According to r2SCAN+rVV10, ZrCp(NMe2)3 adsorbed on fluorinated anatase TiO2(101), with 5.2 terminal F and 5.2 bridging F per nm² (adsorbed without dissociation, 0.86/nm²) (remark: the gap nearly closes, so it's sensitive to the cell and method) has a nonlocal vdW term of the adsorption energy of -0.73 eV.